When trigonal Mg$_2$Y$_2$LuIn [P$\bar{3}$m1, no. 164] (-1.5% (0001) biaxial strain) is calculated with r²SCAN, the strain perpendicular to the (0001) plane is 0.396 %. We ran r2SCAN+rVV10 on trigonal TaMoSe$_2$Te$_2$ [P3m1, no. 156] (+1.6% (0001) biaxial strain) and found that its strain perpendicular to the (0001) plane is -0.649 %.